## Hf4Al2CN in No. 164, point defect V_N^{0}, 32-atom simulation cell
DFT-LDA results
density of states within about 0.4 eV of the Fermi energy: 0.447 states/eV per atom

## HfTa3C4 in No. 221, point defect Hf_Ta^{0}, 32-atom simulation cell
DFT (PBEsol) results
remark: doubtful
density of states within about 0.4 eV of the Fermi energy: 0.296 states/eV per atom

## In2GaP2Bi in No. 156, point defect Ge_Bi, 1 out of 4
DFT (PBEsol) results
density of states within about 0.4 eV of the Fermi energy: 0.109 states/eV per atom

## TaNbN in No. 156, point defect W_Ta, 1 out of 9
DFT (PBEsol) results
density of states within about 0.4 eV of the Fermi energy: 0.429 states/eV per atom